Calculated properties

With SCAN, we obtain for A-site-ordered perovskite Ru4Cu3CaO12 (remark: doubtful: it includes the strain energy of another functional's geometry) an E_form of -1.29 eV atom⁻¹.
With GGA-PBE, we obtain for NbWO4 (Cmmm) (+1.5% uniaxial strain along [001]) a first-shell W bond distance (max.) of 2.058 angstrom and an average transverse strain of -0.390 %.